At the r2SCAN level, the copper manganese titanium fluoride CuMnTi2F11 (C2/m) shows a largest spin moment on one atom of 4.600 μB. At the r2SCAN level, the cesium lithium cobalt fluoride Cs2LiCoF6 (R-3m) (-1% biaxial strain in the (0001) plane) (remark: doubtful: the run may have ended in a false, metastable or unconverged electronic or spin state) shows a largest spin moment on one atom of 3.114 μB.